Simulation summary

r2SCAN+rVV10 predicts that orthorhombic Rh3SbTe5 in Pmn2_1 has a density of 8.38 g/cm³, an energy above competing phases of 36 meV/atom, a cohesive energy of 4.12 eV/atom and a states at Fermi level of 0.56 per eV per atom.

r2SCAN+rVV10 gives Si2Sb3 in P-3m1 a density of 5.19 g/cm³, an energy above competing phases of 71 meV/atom, a cohesive energy of 3.53 eV/atom and a states at Fermi level of 0.16 per eV per atom.

r²SCAN predicts that trigonal manganese cobalt germanide Mn3Co2Ge5 in P-3m1 has a density of 7.19 g/cm³, an energy above competing phases of 79 meV/atom, a cohesive energy of 3.95 eV/atom and a states at Fermi level of 0.36 per eV per atom.

r²SCAN gives orthorhombic Ba3P2F4 in C222_1 a density of 4.32 g/cm³, an energy above competing phases of 30 meV/atom and a cohesive energy of 4.91 eV/atom.

r2SCAN+rVV10 gives orthorhombic chromium indium arsenide Cr2InAs3 in Cmc2_1 a density of 6.57 g/cm³, an energy above competing phases of 161 meV/atom, a cohesive energy of 3.45 eV/atom and a states at Fermi level of 0.19 per eV per atom.

r2SCAN+rVV10 predicts that tetragonal iron vanadium selenide Fe4VSe5 in P4/n has a density of 5.38 g/cm³, an energy above competing phases of 72 meV/atom and a cohesive energy of 4.27 eV/atom.

r²SCAN predicts that hexagonal TcRu3 intermetallic in P-6m2 has a density of 12.19 g/cm³, an energy above competing phases of 34 meV/atom, a cohesive energy of 6.32 eV/atom and a states at Fermi level of 0.82 per eV per atom.

r²SCAN predicts that Ag2InAlO4 in Pbcn has a density of 6.87 g/cm³, an energy above competing phases of 35 meV/atom and a cohesive energy of 4.56 eV/atom.

r2SCAN+rVV10 gives rhombohedral AgSbTe3 in R-3m a density of 7.17 g/cm³, an energy above competing phases of 46 meV/atom, a cohesive energy of 2.74 eV/atom and a states at Fermi level of 0.49 per eV per atom.

r2SCAN+rVV10 predicts that monoclinic Cu2TiO3(SeO3) in C2/c has a density of 4.71 g/cm³, an energy above competing phases of 36 meV/atom and a cohesive energy of 4.85 eV/atom.

r2SCAN+rVV10 predicts that triclinic RhC2O5 in P1 has a density of 3.12 g/cm³, an energy above competing phases of 90 meV/atom, a cohesive energy of 5.58 eV/atom and a states at Fermi level of 0.15 per eV per atom.

r²SCAN predicts that monoclinic calcium ruthenium indium germanide CaRuInGe2 in P2_1/m (spin-unpolarized) has a density of 6.33 g/cm³, a cohesive energy of 4.13 eV/atom and a states at Fermi level of 0.415 per eV per atom.

r²SCAN predicts that trigonal europium tantalum sulfide EuTa2S6 in P-3 has a density of 5.38 g/cm³, an energy above competing phases of 29 meV/atom and a cohesive energy of 5.36 eV/atom.

r²SCAN predicts that orthorhombic LiMn2Pd3 intermetallic in Pmmm has a density of 8.39 g/cm³, an energy above competing phases of 10 meV/atom, a cohesive energy of 3.88 eV/atom and a states at Fermi level of 0.25 per eV per atom.

r²SCAN predicts that monoclinic yttrium iridium boride YIrB in P2_1/c has a density of 9.66 g/cm³, an energy above competing phases of 21 meV/atom, a cohesive energy of 6.62 eV/atom and a states at Fermi level of 0.34 per eV per atom.

r2SCAN+rVV10 gives Pt3CTe in Pm a density of 13.47 g/cm³, an energy above competing phases of 73 meV/atom, a cohesive energy of 5.79 eV/atom and a states at Fermi level of 0.75 per eV per atom.